Computed values

When a Si dangling bond (backed by three N) with As in place of the Si near the interface of Si3N4 on the polar faces of Al0.25Ga0.75N (1.0 Å into the amorphous Si3N4 from interface 2, the N face, (000-1), of Al0.25Ga0.75N against Si3N4) is calculated with r2SCAN meta-GGA (remark: one site in one model; the same calculation in HSE06 missed its lab check), the transition level above valence band of Al0.25Ga0.75N (0/-1) is 2.83 eV.
We ran HISS on a substitutional Si at the Ga dangling-bond site (three N neighbours) near the interface between SiO₂ and the polar faces of Al₀.₂₅Ga₀.₇₅N (0.5 Å into the Al0.25Ga0.75N from interface 1, the metal face, (0001), of Al0.25Ga0.75N against SiO2) (remark: one site in one model; a nearby site is lower; a lower state of another sort isn't counted; the same calculation in HSE06 missed its lab check) and found that its transition level above valence band of Al0.25Ga0.75N (+2/+1) is 2.44 eV.
We ran HSE06 hybrid DFT on near-interfacial aluminum vacancy in the Al₂O₃/Al₀.₂₅Ga₀.₇₅N(0001) system (6.0 Å into the Al0.25Ga0.75N from interface 1, the Ga face, (0001), of Al0.25Ga0.75N against Al2O3, at a site bonded to 4 N) (remark: one site in one model; this method missed its lab check) and found that its transition level above valence band of Al0.25Ga0.75N (0/-1) is 1.57 eV, its transition level below conduction band of Al0.25Ga0.75N (0/-1) is 2.15 eV, its transition level above valence band of amorphous Al2O3 (0/-1) is 1.77 eV, its transition level below conduction band of amorphous Al2O3 (0/-1) is 3.67 eV, its transition level above valence band of Al0.25Ga0.75N (-1/-2) is 2.04 eV and its transition level below conduction band of Al0.25Ga0.75N (-1/-2) is 1.67 eV.